Computed values

Compound & Space group & Functional & Lowest optical phonon frequency at Γ (imaginary shown as negative) [cm⁻¹] \\
\hline
CaScAuTe3 & P21/m & PET-MAD-S 1.6 (machine-learned potential) & 33.33 \\